DFT results

Fe3Co2Mn [P-3m1], -1% biaxial strain in the (10-10) plane
functional: MEAM (force field)
V/N: 11.6 Å³ per atom

Fe [Fm-3m]
functional: PBE
remark: doubtful
maximum atom-resolved spin moment: 1.048 μB
observed: Fe (fcc, Fm-3m): ordered moment = 0.7 μB (for Fe, metastable fcc phase)

NbTiSe₃Te [P3m1], ε_biax = -0.75% in the (0001) plane
functional: LDA
D(E) averaged from about 0.2 eV below to about 0.2 eV above E_F: 0.838 states/eV per atom

ordered In₁.₅Al₀.₅BN₃ [P31m]
functional: r²SCAN
remark: doubtful: it includes the strain energy of another functional's geometry
E_form: -0.22 eV/atom

CeAuSn [P6₃mc]
functional: PBEsol
E_form: -0.71 eV/atom

lithium indium telluride (LiInTe₂) [P4̄m2]
functional: revPBE
electron effective mass m*: 0.14 m0

MnCd [Pm3̄m]
functional: r²SCAN
remark: not the ground state; without LO-TO splitting
ω_max(Γ): 166 1/cm

Ga6N5P [Cm]
functional: GFN1-xTB (tight binding)
shear modulus (VRH average): 44.91 GPa
Hill Young's modulus E_H: 114.8 GPa
Poisson's ratio (Voigt–Reuss–Hill average): 0.278
estimated Vickers hardness (empirical correlation): 6.781 GPa
speed of sound (longitudinal, polycrystalline): 5.438 km s⁻¹
shear sound speed (polycrystalline): 3.015 km s⁻¹